* Lu₄Rh₇Ge₆ (Im3̄m, #229): r2SCAN B_0 156 GPa
* AgPb₂Nb₃O₁₀ (Imm2, #44): r2SCAN mean atomic volume 14.0 Å^3/atom
* TlNbO3 (Fd-3m): r²SCAN+rVV10 B_0 142 GPa
* CaCu₂Si₂ (102) (I4/mmm, #139): r2SCAN specific surface energy 1.26 J/m2
* SnSb2I2 (P-3m1), interstitial H: a hydrogen-like model (on r²SCAN+rVV10's band mass) (remark: a hydrogen-like estimate) acceptor transition level relative to the valence band maximum 0.02 eV, min(E_T − E_V, E_C − E_T) for the deepest defect level 0.02 eV
* Cu12SbAs3 (R3c): r2SCAN B_0 106 GPa
* LiMgCuAl (F-43m): r2SCAN mean atomic volume 14.6 Å^3/atom
* Y₂MgNi₂ (110) (P4/mbm, #127): RPBE (remark: on (110), next to Ni and Y) RPBE activation energy for N₂* dissociation 1.37 eV, RPBE transition-state energy for N₂ dissociation 0.11 eV, final-state energy E_FS for N₂ dissociation (adjacent fragments, RPBE) -1.84 eV
* MgNb2Ir2Zn3 (I-42d): HSE06 computed minimum direct energy gap 1.31 eV, computed band gap including spin-orbit coupling 0.77 eV
* Ca₂Hf₃O₈ (C2/m, #12): r2SCAN modulus of rigidity 55 GPa, modulus of elasticity 144 GPa
* Li₃Tc₂O₈F (Pnma, #62): r²SCAN+rVV10 density 3.31 g/cc, ΔE vs. competing phases 8 meV/atom, cohesive energy 4.98 eV/atom
* Ru₂Ga₂Al (I4/mmm, #139): r2SCAN modulus of rigidity 93 GPa, modulus of elasticity 240 GPa